Simulation summary

Pt$_2$PdTe$_6$ (space group No. 162), (11$\bar{2}$0) face, film thickness 10.5 Å | GGA-PBEsol (remark: doubtful: the cell, or its vacuum, may be too small for this result) | surface energy 0.63 J/m2
Mg2LaPt2 (space group I4/mmm), (100) surface, 6.1 Å film | r2SCAN+SOC (remark: doubtful) | density of states within about 0.2 eV of the Fermi level 0.310 states/eV per atom
trimanganese silicide (space group No. 123) | PBEsol+DMFT | largest lasting moment of a d shell in the paramagnet 1.780 μB | largest instantaneous moment of a d shell 2.477 μB
Ti4VGa5 (space group P4/mmm), (101) surface, 8.1 Å film | GGA-PBEsol | density of states within about 0.2 eV of the Fermi level 0.999 states/eV per atom | spin polarisation near the Fermi level 0.47 % | largest spin moment on one atom 0.491 μB
Hf$_3$P (space group No. 63), (010) face, film thickness 10.2 Å | HSE | density of states within about 0.2 eV of the Fermi level 0.715 states/eV per atom
CoPdNi$_4$ (space group No. 99) | GGA-PBEsol | elastic constant C13 183.4 GPa | elastic constant C33 292.5 GPa | elastic constant C44 143.2 GPa | largest spin moment on one atom 1.811 μB | Poisson's ratio (Hill average) 0.301 | longitudinal speed of sound in a polycrystal 6.031 km/s
Ta5Si3 (space group Fmmm), Fe substituting for Si (10-fold site), 1 in 12 | PET-OMat-S (machine-learned potential) | substitution energy 1.65 eV
MoGaO$_4$ (space group No. 109), neutral molybdenum on the gallium site, cell size N$_{atoms}$ = 36 | r²SCAN | net spin moment of the cell 9 μB | largest spin moment on one atom 1.186 μB
zinc(II) sulfide (space group No. 156), zirconium incorporated on the zinc sublattice (site 1 of 8), 1/24 substitution | LDA (remark: doubtful: the moment doesn't fit the electron count, so bands are partly filled on this k-mesh) | net spin moment of the cell 1.875 μB | largest spin moment on one atom 1.549 μB
Y$_2$Cu$_2$GeSn (space group No. 156) | r2SCAN+SOC | density of states within about 0.2 eV of the Fermi level 0.144 states/eV per atom
Re$_2$SeTe$_3$ (space group No. 2), atomically thin sheet, layer count 1 | rVV10 | ionization energy 4.85 eV
Cu3SbS4 (space group P-43m), Pt substituting for Cu, 1 in 12 | r²SCAN | substitution energy 1.33 eV
V$_3$Ni$_2$ (space group No. 139), (101) face, film thickness 9.9 Å | vdW-DF | density of states within about 0.2 eV of the Fermi level 1.264 states/eV per atom
ScNi$_2$Cu$_4$ (space group No. 139), lutetium incorporated on the scandium sublattice, 1/4 substitution | LDA | density of states within about 0.4 eV of the Fermi level 0.664 states/eV per atom
KIrSe$_2$ (space group No. 166) | TASK | mean electron mass 0.45 m_e
ScFeIrRh (space group No. 216), (110) face, film thickness 4.4 Å | PBEsol+SOC | surface energy 1.71 J/m2
RhSb (space group Pnma), (001) surface, 6.3 Å film | vdW-DF3-opt1 (remark: doubtful) | work function 4.72 eV
ZrAuAl$_2$ (space group No. 63) | r²SCAN | density of states within about 0.2 eV of the Fermi level 0.560 states/eV per atom
Ta$_2$MoMn (space group No. 123), (110) face, film thickness 4.4 Å | MACE-MPA-0 (machine-learned potential) | surface energy 2.44 J/m2
FeIr$_3$Ga$_2$ (space group No. 123), (101) face, film thickness 8.5 Å | GGA-PBEsol | calculated band gap 0.00 eV
CaAg2Se2 (space group P-3m1), (11-20) surface, 8.6 Å film | HSE | calculated band gap 1.75 eV
Zn$_3$S$_2$Se (space group No. 119), neutral oxygen interstitial defect, cell size N$_{atoms}$ = 30 | HSE | calculated widest gap near the Fermi level 2.892 eV | calculated gap between filled and empty levels 2.892 eV
Nb$_4$NiP (space group No. 124), (101) face, film thickness 7.7 Å | HISS | density of states within about 0.2 eV of the Fermi level 0.659 states/eV per atom
Ti$_3$Ta$_2$NbRu$_6$ (space group No. 107), neutral titanium vacancy (site 3 of 3), 24-atom supercell, elemental reference states | SevenNet-0 (machine-learned potential) | defect formation energy 2.54 eV